Compound  Symmetry  Theory  Calculated band gap Eg [eV]
Hf₂ZrTi₃Sn₃  Amm2, #38  DFT-HSE06  0.00